Computed values

Calculations on SnRh₄As₃ [No. 6] with r2SCAN yield a closest Rh–As contact distance of 2.40 Å and a closest Rh–Sn contact distance of 2.61 Å.
With r2SCAN, we obtain for BiSmNa₂S₄ [No. 10] a closest Sm–S contact distance of 2.81 Å, a closest Bi–S contact distance of 2.83 Å and a closest Na–S contact distance of 2.92 Å.
With r2SCAN, we obtain for Zn₆AgPd₅ [No. 65] a closest Pd–Zn contact distance of 2.62 Å and a closest Ag–Zn contact distance of 2.70 Å.
With r2SCAN, we obtain for TaBa₃RbO₆ [No. 167] a closest Ta–O contact distance of 2.02 Å, a closest Rb–O contact distance of 2.73 Å and a closest Ba–O contact distance of 2.75 Å.
With r²SCAN+U, we obtain for Ba2MnSnO6 [Fm-3m] a closest Mn–O contact distance of 1.94 Å, a closest Sn–O contact distance of 2.07 Å and a closest Ba–O contact distance of 2.84 Å.
Calculations on YCsGeS₄ [No. 11] with r²SCAN+rVV10 yield a closest Ge–S contact distance of 2.18 Å, a closest Y–S contact distance of 2.74 Å and a closest Cs–S contact distance of 3.36 Å.
Calculations on SnGa₂La [No. 123] with r2SCAN yield a closest Ga–Sn contact distance of 3.21 Å and a closest La–Ga contact distance of 3.21 Å.
Calculations on Li4OsTcO6 [C2] with r2SCAN yield a closest Li–O contact distance of 1.98 Å, a closest Os–O contact distance of 2.00 Å and a closest Tc–O contact distance of 2.00 Å.
With r²SCAN+U, we obtain for VUNaO₅ [No. 15] a closest V–O contact distance of 1.77 Å, a closest U–O contact distance of 2.11 Å and a closest Na–O contact distance of 2.35 Å.
With r²SCAN+rVV10, we obtain for N₄H₁₆P₂O₇ [No. 15] a closest N–H contact distance of 1.03 Å and a closest P–O contact distance of 1.52 Å.
Calculations on Ca2Cu2Au [C2/m] with r2SCAN yield a NN Cu–Cu separation of 2.39 Å, a closest Cu–Au contact distance of 2.59 Å and a closest Ca–Cu contact distance of 2.97 Å.
Calculations on La2CuAl2 [C2/m] with r2SCAN yield a closest Cu–Al contact distance of 2.49 Å, a closest La–Cu contact distance of 3.16 Å and a closest La–Al contact distance of 3.18 Å.
Calculations on AuPtSr₂P₂ [No. 187] with r2SCAN yield a closest Au–P contact distance of 2.43 Å, a closest Pt–P contact distance of 2.43 Å and a closest Sr–Pt contact distance of 3.23 Å.
With r2SCAN, we obtain for MgHf2Ir3 [P4/mmm] a closest Hf–Ir contact distance of 2.73 Å and a closest Mg–Ir contact distance of 2.78 Å.
Calculations on Bi₆Al₂Ca₅ [No. 55] with r²SCAN+rVV10 yield a closest Al–Bi contact distance of 2.76 Å and a closest Ca–Bi contact distance of 3.19 Å.
Calculations on Zr3C [R-3m] with r2SCAN yield a closest Zr–C contact distance of 2.31 Å and a NN Zr–Zr separation of 3.23 Å.